Computed values

crystal	space group	functional	relative contribution of polar optical phonons to hole scattering in the pure crystal at 600 K [%]	p-type power factor anisotropy at 600 K (AMSET, best-axis peak over worst-axis value at the same doping)	doping-optimised p-type AMSET power factor along the most favourable axis at 600 K [μW/(cm K²)]	AMSET-predicted p-type electrical conductivity at a carrier density of 10¹⁹ cm⁻³ and T = 600 K [S/cm]	hole mobility at p = 10¹⁹ cm⁻³ and 600 K (AMSET) [cm²/Vs]
CdS4Zn3	Pmn21, orthorhombic	AMSET without the carriers' screening of phonons (r²SCAN's bands fitted to HSE06's, with spin-orbit coupling)	96	1.2	11.9	8	5